Simulation summary

Q: What does B2GP-PLYP-D3(BJ)//ωB97X-D3(BJ) give for the gas-phase dissociative ionization e⁻ + Si(OH)(OMe)3 → Si(OMe)3 + OH⁺ + 2 e⁻ (remark: not checked against measurements)?
A: The 0 K thermochemical limit for the reaction is 18.77 eV.

Q: What does DD-RSH-CAM give for the point defect La_{Al} in α-AlF₃ (remark: a further charge may be stable)?
A: The lower end of the stable charge-state range is 0.00 e.

Q: What does PBEsol give for Rh (132) in Fm3̄m, No. 225 (stepped surface with (111) terraces, unreconstructed) (remark: not checked against measurements)?
A: The surface energy per unit area is 2.9 J/m^2.

Q: What does HSE06 ΔSCF on r2SCAN+rVV10 geometries give for an O atom (in C4H9AlO; bonded to C and Al; accepting an H bond from O) of the adsorbed product of the step O-AlMe(OiPr)* + H → O-Al(OiPr)(CH2)* + H2 (earlier: AlMe2(OiPr) monomer binds at O-H and loses Me as CH4) on α-cristobalite SiO₂(101) surface with 4.9 single silanol groups per nm² (adsorption density 0.61 nm⁻²) (remark: not checked against measurements; the product may have lower forms)?
A: The chemical shift ΔEb of the O 1s photoelectron line, taking O attached to C and Al in gas-phase AlMe₂(OiPr) as zero is 0.01 eV.

Task: estimate the r²SCAN result for the rock-salt MgO Σ17 (334)[11̄0] symmetric tilt grain boundary (remark: not checked against measurements).
Answer: work of separation (W_sep) 3.06 J/m^2

Task: estimate the r2SCAN+rVV10 result for a wurtzite-type GaN(0001) capacitor with Nb-terminated NbN(111) electrodes at zero bias (8 cation planes thick, rock-salt NbN strained to fit the film, single domain, planes counted from the interface that the polarization points away from) (remark: not checked against measurements; an interface reacted).
Answer: out-of-plane polar cation–anion displacement in cation layer 1 0.62 angstrom, out-of-plane polar cation–anion displacement in cation layer 2 0.63 angstrom, out-of-plane polar cation–anion displacement in cation layer 3 0.63 angstrom, out-of-plane polar cation–anion displacement in cation layer 4 0.63 angstrom, out-of-plane polar cation–anion displacement in cation layer 5 0.63 angstrom and out-of-plane polar cation–anion displacement in cation layer 6 0.63 angstrom

Task: estimate the ωB97M-V//ωB97X-D3(BJ) result for gaseous C4HF4 (SMILES FC1(F)[C]=CC1(F)F) (remark: not checked against measurements).
Answer: EA_adiab 2.75 eV

Q: What does r2SCAN+rVV10 give for a surface Si atom (bonded to 4 Ni and Si, and to Si of the adsorbate; 0.1 Å above the adsorbate-free surface's top heavy atom) beside reacted SiBr4 (split into Br3Si (on Ni and Si) and Br (on Si)) on clean NiSi(010) (Pnma setting, b the shortest axis) (adsorption density 0.89 nm⁻²) (remark: the thin slab distorts; the surface is metastable, as it has a lower form; other products may be lower)?
A: The shortest Si–Ni bond is 2.32 angstrom, the longest Si-Ni bond distance is 2.41 angstrom, the r(Si-Si) is 2.45 angstrom and the surface–adsorbate Si–Si bond distance is 2.33 angstrom.